Simulation summary

With r2SCAN+rVV10, we obtain for an isolated slab with 2 metal-atom layers built from bulk P42/nmc ZrO₂ in the (101) orientation (Miller indices referred to a 3.6 × 3.6 × 5.2 Å cell, clean surface) (remark: this method missed its lab check) a (d_1,2 − d_bulk)/d_bulk for cation planes numbered from the surface (mean over both sides of the slab) of -3.6 %. Calculations on a free-standing (111) slab of polar orthorhombic (Pca21) Hf₀.₅Zr₀.₅O₂ with 5 cation layers (P along c, Hf and Zr ordered on alternate planes, 2 NH substituted for as many O per 45 Å² on each face) with r2SCAN+rVV10 (remark: not checked against measurements) yield a deviation of the cation interplanar spacing d_1,2 from its bulk value (planes indexed from the surface with positive polarization charge) of 0.2 %, a deviation of the cation interplanar spacing d_2,3 from its bulk value (planes indexed from the surface with positive polarization charge) of 0.6 %, a deviation of the cation interplanar spacing d_3,4 from its bulk value (planes indexed from the surface with positive polarization charge) of 0.6 % and a deviation of the cation interplanar spacing d_4,5 from its bulk value (planes indexed from the surface with positive polarization charge) of -1.8 %. Calculations on an isolated slab with 8 metal-atom layers built from bulk P21/c HfO₂ in the (110) orientation (O → NH substitution, 1 per 38 Å² on each side) with r2SCAN+rVV10 (remark: not checked against measurements) yield a (d_1,2 − d_bulk)/d_bulk for cation planes numbered from the surface (mean over both sides of the slab) of -15.0 %, a (d_2,3 − d_bulk)/d_bulk for cation planes numbered from the surface (mean over both sides of the slab) of 6.5 %, a (d_3,4 − d_bulk)/d_bulk for cation planes numbered from the surface (mean over both sides of the slab) of -4.6 % and a (d_4,5 − d_bulk)/d_bulk for cation planes numbered from the surface (mean over both sides of the slab) of 2.6 %. Calculations on an unsupported (010) thin film of brookite-phase TiO₂ with 4 cation layers (Miller indices referred to a 9.2 × 5.4 × 5.1 Å cell, clean surface) with r2SCAN+rVV10 (remark: this method missed its lab check) yield a (d_1,2 − d_bulk)/d_bulk for cation planes numbered from the surface (mean over both sides of the slab) of -1.1 % and a (d_2,3 − d_bulk)/d_bulk for cation planes numbered from the surface (mean over both sides of the slab) of 0.1 %.